Task: estimate the r2SCAN+D3(BJ)-ATM result for alpha-GaPO4 [P3121] (+3% shear strain between [1-100] and [0001]).
Answer: strain energy 1.343 meV atom⁻¹ and τ 1.144 GPa

Q: What does DFT-LDA give for 4H-Ge (+3% biaxial strain in (0001), no Poisson relaxation)?
A: The strain energy is 20.63 meV atom⁻¹ and the mean in-plane stress σ∥ (positive = tensile) is 4.682 GPa.

Task: estimate the MACE-MPA-0 (machine-learned potential) result for ZB GaAs (-2% (110) biaxial strain).
Answer: strain energy 8.075 meV atom⁻¹ and mean in-plane stress σ∥ (positive = tensile) -2.796 GPa

Q: What does PET-MAD-S 1.6 (machine-learned potential) give for a nanosheet of Hf1 Se10 Zr1 (under an in-plane biaxial strain of +0.5%)?
A: The strain energy is 0.379 meV atom⁻¹ and the mean in-plane 2D stress (positive = tensile) is 0.311 N/m.

Q: What does GFN1-xTB (tight binding) give for brookite TiO2 [Pbca] (+1.2% biaxial strain in the (001) plane)?
A: The strain energy is 2.378 meV atom⁻¹ and the mean in-plane stress σ∥ (positive = tensile) is 3.227 GPa.

Task: estimate the r²SCAN result for a nanosheet of Ga1 In1 Se2 (under an in-plane biaxial strain of +1.5%).
Answer: strain energy 3.562 meV atom⁻¹ and mean in-plane 2D stress (positive = tensile) 1.189 N/m

Task: estimate the MACE-MPA-0+D3(BJ) (machine-learned potential) result for alpha-quartz BeF2 [P3121] (+0.75% biaxial strain in the (0001) plane).
Answer: strain energy 0.245 meV atom⁻¹ and mean in-plane stress σ∥ (positive = tensile) 0.444 GPa

Task: estimate the GGA-PBE result for Al1 Co1 La2 O6 [P4/mmm] (+2% biaxial strain in (100), no Poisson relaxation).
Answer: strain energy 11.88 meV atom⁻¹ and mean in-plane stress σ∥ (positive = tensile) 8.444 GPa